Simulation summary

r²SCAN+rVV10//rev-vdW-DF2 predicts that the reaction Rh(cod)* + O* → Rh(cyclo[CCH2CH2CHCHCH2CH2CH])* + OH* on Rh(211) (cod: 1,5-cyclooctadiene) (remark: the same calculation in rev-vdW-DF2 missed its lab check; the slab's lower magnetic state isn't used) has a barrier height from the separately adsorbed reactants of 1.27 eV. optB88-vdW//rev-vdW-DF2 gives O* + H2* → H* + OH* on Ru(10-15) (remark: the same calculation in rev-vdW-DF2 missed its lab check) a barrier height from the separately adsorbed reactants of 0.95 eV. RPBE//rev-vdW-DF2 gives the reaction MoF5* + BH2* → MoF4* + BH2F* on Mo(110) precovered with 23.2 B per nm² (slab cell with a surface area of 1.12 nm²) (remark: a ligand has nearly left the adsorbed molecule; an adsorbed state may be short-lived; the barrier may be too low, as DFT didn't follow the whole path; only an estimate, as no saddle converged; further bonds break past the saddle) a barrier height from the separately adsorbed reactants of 0.92 eV. rev-vdW-DF2 gives the reaction Ir(chd)* + O* → Ir* + cyclo[CH(O)CHCH2CH2CHCH]* on Ir(111) (chd: 1,3-cyclohexadiene) (remark: this method missed its lab check; the saddle is only one stage's, and another may be higher; a much lower path may exist; DFT didn't follow the whole path) a barrier height from the separately adsorbed reactants of 2.19 eV. rev-vdW-DF2 gives the reaction Co(tmeda)Cl2* + H* → Co(tmeda)Cl* + HCl* on Co/Si-terminated CoSi(100) (tmeda: tetramethylethylenediamine) (remark: this method missed its lab check; the barrier may be far too high, as the path may not begin at the reactant's lowest pose; probably too high; only an estimate, as no saddle converged) a barrier height from the separately adsorbed reactants of 1.52 eV. rev-vdW-DF2 gives the reaction Ni(EtCp)2* + H* → Ni(EtCp)* + EtCpH* on Ni/Si-terminated NiSi(111) (EtCpH: 1-ethylcyclopentadiene) (remark: this method missed its lab check; the path may rise further; only an estimate, as no saddle converged) a barrier height from the separately adsorbed reactants of 1.83 eV.